DFT results

Task: estimate the r²SCAN result for the (111) surface of Nb3Co in Pm-3n.
Answer: surface energy γ 2.51 J/m2

Task: estimate the r²SCAN result for the (111) surface of orthorhombic LuPd₂Si (lutetium palladium silicide) in Pnma.
Answer: surface energy γ 1.58 J/m2

Q: What does r2SCAN+rVV10 give for the (100) surface of tetragonal BaCu₂O₂ (barium copper oxide) in I4₁/amd?
A: The surface energy γ is 0.79 J/m2.

Task: estimate the r2SCAN+rVV10 result for the (40-41) surface of GaC3NH12 in R3m.
Answer: surface energy γ 0.13 J/m2

Q: What does r²SCAN give for the (311) surface of galena (PbS) in Fm-3m?
A: The surface energy γ is 0.32 J/m2.

Q: What does r²SCAN give for a (101̄1)-oriented hexagonal Nb₄SiC₃ surface in P6₃/mmc?
A: The surface energy γ is 2.08 J/m2.

Task: estimate the r2SCAN+rVV10 result for the (311̄) surface of monoclinic AgMgGaSe₃ (silver magnesium gallium selenide) in Cm.
Answer: surface energy γ 0.54 J/m2

Task: estimate the r²SCAN result for the (0001) surface of trigonal Mn₂ScO₆ (manganese scandium oxide) in P3̄1m.
Answer: surface energy γ 0.96 J/m2

Q: What does r²SCAN give for a (210)-oriented cubic Rb₂KInF₆ surface (remark: perhaps lowered by a distortion)?
A: The surface energy γ is 0.38 J/m2.

Q: What does r²SCAN give for the (101) surface of orthorhombic In₃VO₇ (indium vanadium oxide) in Cmcm?
A: The surface energy γ is 0.75 J/m2.

Q: What does r²SCAN give for the (311) surface of Hf6In2N in Fm-3m?
A: The surface energy γ is 1.93 J/m2.

Task: estimate the r²SCAN result for the (051) surface of orthorhombic MnIr₂ intermetallic in Immm.
Answer: surface energy γ 2.21 J/m2

Task: estimate the r2SCAN+rVV10 result for the (102̄) surface of monoclinic BaPd₂S₃ (barium palladium sulfide) in P2₁/m (remark: may be polar).
Answer: surface energy γ 0.81 J/m2

Task: estimate the r²SCAN result for the (011) surface of orthorhombic YFe₅B₂ (yttrium iron boride) in Immm.
Answer: surface energy γ 2.48 J/m2

Q: What does r2SCAN+rVV10 give for the (130) surface of orthorhombic Ag₂Te₃ (silver telluride) in Fdd2?
A: The surface energy γ is 0.33 J/m2.

Q: What does r²SCAN give for the (010) surface of orthorhombic Ti₃Mn intermetallic in Immm (NM calculation)?
A: The surface energy γ is 2.26 J/m2.

Q: What does r²SCAN give for the (011̄5) surface of rhombohedral Sc₂Ni₃Be intermetallic in R3̄m (NM calculation)?
A: The surface energy γ is 1.81 J/m2.

Q: What does r²SCAN give for the (011) surface of Sr3Ag4Ga4 in Immm?
A: The surface energy γ is 0.74 J/m2.

Q: What does r²SCAN give for the (120) surface of Li3AgS2 in Ibam?
A: The surface energy γ is 0.54 J/m2.

Q: What does r²SCAN give for a (210)-oriented beta-NaFeO2-type magnesium tin nitride surface?
A: The surface energy γ is 1.87 J/m2.

Task: estimate the r²SCAN result for the (0001) surface of LaMg4Cu in P-62m.
Answer: surface energy γ 0.93 J/m2

Q: What does r²SCAN give for the (102) surface of tetragonal CuHg₂InS₄ (copper mercury indium sulfide) in I4̄2m?
A: The surface energy γ is 0.39 J/m2.

Task: estimate the r²SCAN result for the (212) surface of tetragonal OsGa₃ intermetallic in P4₂/mnm (remark: may be polar).
Answer: surface energy γ 1.60 J/m2

Task: estimate the r2SCAN+rVV10 result for the (103̄) surface of monoclinic PbTe₃ (lead telluride) in P2₁/m.
Answer: surface energy γ 0.30 J/m2

Q: What does r²SCAN give for the (11-26) surface of BiScS3 in R3c?
A: The surface energy γ is 0.56 J/m2.

Task: estimate the r2SCAN+U result for the (10-14) surface of rhombohedral BiFeO3 in R3c.
Answer: surface energy γ 1.02 J/m2

Q: What does r²SCAN give for the (121) surface of orthorhombic ScFe₄Si₂ (scandium iron silicide) in Pnnm?
A: The surface energy γ is 2.16 J/m2.

Task: estimate the r²SCAN result for the (110) surface of CaV2O6 in C2/m.
Answer: surface energy γ 0.58 J/m2

Q: What does r²SCAN give for the (210) surface of Mo3Al2C in P4132?
A: The surface energy γ is 2.42 J/m2.

Q: What does r2SCAN+rVV10 give for the (21̄2) surface of triclinic Hg₈Bi intermetallic in P1̄?
A: The surface energy γ is 0.52 J/m2.

Q: What does r²SCAN give for a (210)-oriented cubic palladium diantimonide surface in Pa3̄?
A: The surface energy γ is 0.81 J/m2.

Q: What does r²SCAN give for the (101) surface of monoclinic Fe₃Co₇ intermetallic in C2/m?
A: The surface energy γ is 2.53 J/m2.